When Am1 F2 O2 Rb1(112̄0) surface (space group R3̄m) (4.2 Å film) is calculated with LDA+U, the electron affinity (EA) is 3.52 eV.

We ran r²SCAN on a substitutional W impurity at the Al site in Al1 N3 Ti4 (space group P6₃/mmc) (25% W) and found that its length of lattice vector a is 2.975 Å, its lattice parameter c is 23.53 Å, its ⟨d_NN⟩ (dopant site, 12-fold coordination) is 2.966 Å and its volume change per atom is 0.036 %.

When the (11-20) surface of HfTaGaC (space group P-3m1) (7.9 Å film) is calculated with HSE, the calculated band gap is 0.00 eV.

When Ir substituting for Pb in beta-PbO (space group Pbcm) (1 in 16) is calculated with DFT-LDA (remark: doubtful: it includes the strain energy of another functional's geometry), the substitution energy E_sub is 3.86 eV.

We ran HSE on neutral interstitial Al in Al1 I1 O6 Ra1 (space group P312) (27-atom cell, from the pure elements) (remark: doubtful: it includes the strain energy of another functional's geometry) and found that its formation enthalpy is 4.21 eV.

We ran PBEsol+D3 on a neutral Li-site vacancy in Cl6 Li1 Lu1 Rb2 (space group Fm3̄m) (40-atom cell) (remark: doubtful: the moment doesn't fit the electron count, so bands are partly filled on this k-mesh) and found that its net spin magnetic moment per cell is 0.698 μB and its maximum atom-resolved spin moment is 0.057 μB.

We ran HSE on the (0001) surface of Mg2PdAl (space group P63/mmc) (4.3 Å film) (remark: doubtful) and found that its work function is 2.65 eV.

We ran r2SCAN+SOC on a substitutional Si impurity at the C site in C1 S1 Y2 (space group P6₃/mmc) (1 in 8) and found that its substitution energy E_sub is 1.20 eV.

We ran GGA-PBEsol on Cd1 S3 Zn2(010) surface (space group Cc) (17.6 Å film) and found that its surface formation energy is 0.49 J/m2.

We ran HISS on Br6 Cs1 Mn1 Sc1(112̄0) surface (space group P312) (3.4 Å film) and found that its ionisation energy is 7.38 eV.

When Ca1 Cl1 O1 (space group C2/m) is calculated with rVV10 (remark: doubtful), the hole effective mass m_h* harmonically averaged over directions is 2.347 m0.

We ran r²SCAN on ZnAlSiN3 (space group P1) and found that its length of lattice vector a is 4.967 Å, its b is 5.370 Å and its lattice parameter c is 5.375 Å.

When a sheet of HfTi2Te6 (space group P-31m) (4 layers) is calculated with r2SCAN+SOC, the calculated band gap is 0.00 eV.

We ran PET-OMat-S (machine-learned potential) on Co1 Fe2 Ni2 (space group R3̄m) and found that its cell volume per atom is 11.1 Å³/atom.

When disodium peroxide(110) surface (space group Cmce) (4.3 Å film) is calculated with TASK (remark: doubtful: the cell, or its vacuum, may be too small for this result), the calculated minimum direct energy gap is 2.731 eV.

When Zr substituting for Hf in VHf2TaC4 (space group R-3m) (1 in 8) is calculated with r²SCAN, the DOS within ~0.4 eV of E_F is 0.319 states/eV per atom.

We ran DFT-LDA on a neutral Ni-site vacancy in Ni2 Np1 Si2 (space group I4/mmm) (40-atom cell, from the pure elements) (remark: doubtful: it includes the strain energy of another functional's geometry) and found that its formation enthalpy is 1.75 eV.

When C1 Mg1 Ti2(112̄0) surface (space group R3m) (4.6 Å film) is calculated with r²SCAN, the surface formation energy is 2.16 J/m2.

We ran r²SCAN on the (110) surface of Ag7Cu (space group P4/mmm) (6.1 Å film) and found that its surface formation energy is 1.07 J/m2.

When As1 Ba1 Pt3 (space group C2/c) is calculated with r2SCAN+SOC, the DOS within ~0.4 eV of E_F is 0.448 states/eV per atom.

When a substitutional Hf impurity at the Zr site (site 1 of 2) in In1 Zr3 (space group I4/mmm) (1 in 27) is calculated with GGA-PBEsol, the DOS within ~0.4 eV of E_F is 0.949 states/eV per atom.

We ran r²SCAN on the (010) surface of Al3BNP3 (space group Cm) (3.5 Å film) and found that its surface formation energy is 0.45 J/m2.

When Ag1 In1 (space group P6/mmm) is calculated with OFR2, the DOS within ~0.2 eV of E_F is 0.382 states/eV per atom.

When Co3 Ti1(0001) surface (space group P6₃/mmc) (10.3 Å film) is calculated with EAM (force field), the surface formation energy is 1.83 J/m2.

When In2 La1 Rh1(001) surface (space group Cmcm) (4.0 Å film) is calculated with HSE (remark: doubtful: it includes the strain energy of another functional's geometry), the surface formation energy is 1.26 J/m2.

We ran HSE on a neutral Mg-site vacancy (site 1 of 3) in Ca1 Mg6 O8 V1 (space group P4/mmm) (32-atom cell) (remark: doubtful) and found that its calculated largest gap near E_F is 2.869 eV.

When a substitutional As impurity at the S site (site 1 of 5) in Cd5 S5 Se1 Zn1 (space group Cm) (20% As) is calculated with HSE, the calculated HOMO-LUMO gap is 0.000 eV.

When Sr substituting for Ba in Ba3Cr2S6 (space group R-3c) (1 in 12) is calculated with r2SCAN+rVV10 (remark: not the ground state), the net spin magnetic moment per cell is 24 μB and the maximum atom-resolved spin moment is 2.996 μB.

We ran MACE-MPA-0 (machine-learned potential) on Mg3 Pd4 Ta1 (space group P4/mmm) and found that its cell volume per atom is 16.2 Å³/atom.

When Mg3 Ru1 (space group I4/mmm) is calculated with HSE, the DOS within ~0.4 eV of E_F is 0.420 states/eV per atom.

When Ag2 Co3 Pd1 Sb6 (space group R3̄) is calculated with GGA-PBEsol, the calculated band gap is 0.00 eV.

When Al1 Nd1 Si2 (space group P3̄m1) is calculated with PBEsol+SOC, the calculated band gap is 0.00 eV.